Calculated properties

At the DFT-r2SCAN level, La3Cu3Ga2 (Cmcm) shows a width of hyperbolic range of 0.00 eV and a mean interband ε2 from 800 to 2500 nm of 45.

According to DFT-r2SCAN, PdIn2 (Fddd) has a width of hyperbolic range of 0.00 eV and a mean interband ε2 from 800 to 2500 nm of 51.

According to DFT-r2SCAN, Zr3NiO (Cmcm) has a width of hyperbolic range of 0.00 eV and a mean interband ε2 from 800 to 2500 nm of 32.

According to DFT-r2SCAN, Sr2Rh4Sn3 (Cmce) has a width of hyperbolic range of 0.00 eV and a mean interband ε2 from 800 to 2500 nm of 44.